Computed values

| Compound | Symmetry | Functional | Relative energy E_rel (reference: Fmm2 ordering) [meV per atom] |
|---|---|---|---|
| Cu2HgGeSe2Te2 | C2 | DFT (r2SCAN) | 0.542 |